First-principles data

Q: What does rev-vdW-DF2 give for PtP2SnSe6 (C2) (+0.5% uniaxial strain along [001])?
A: The electron effective mass m* is 0.53 m₀.

Q: What does r2SCAN give for LaScB2O6 (R-3) (+0.75% uniaxial strain along [11-20]) (remark: doubtful)?
A: The electron effective mass m* is 3.60 m₀.